Crystal; Space group; System; Theory; Result
ScAlO₃; No. 155; uniaxial [0001] strain of +1%; DFT-PBEsol; "E_strain 0.755 meV/atom; applied uniaxial stress (σ > 0 for tension) 2.564 GPa"
CoNiAl₂; No. 123; at 16 GPa; DFT-r2SCAN; "DOS near E_F (about ±0.2 eV) 0.475 states/eV per atom; ⟨v_F⟩ 4.256 10⁵ m/s"
SnSiO₄; No. 14; uniaxial [100] strain of +1%; PET-OMAD-S (machine-learned potential); "E_strain 0.729 meV/atom; applied uniaxial stress (σ > 0 for tension) 2.370 GPa"
WTa₃; No. 123; -; DFT-PBE; "DOS near E_F (about ±0.2 eV) 1.071 states/eV per atom; Hill-averaged shear modulus G_H 74.66 GPa; VRH-averaged elastic modulus E 201.1 GPa; elastic stiffness constant C11 316.6 GPa; elastic stiffness constant C12 168.6 GPa; elastic stiffness constant C13 172.7 GPa"
InCu₃O₂; No. 166; at 7.5 GPa; PET-OMat-S (machine-learned potential); lowest zone-center optical phonon frequency (negative if imaginary) 68.38 1/cm
Eu₂Zn₃Sn; No. 26; -; PBE+U; volume 24.9 Å³/atom
Cu₂TaCo₃; No. 8; -; PET-OMat-S (machine-learned potential); formation energy 0.09 eV/atom
PtNiGeSi; Pmn21; -; LAK; DOS near E_F (about ±0.2 eV) 0.240 states/eV per atom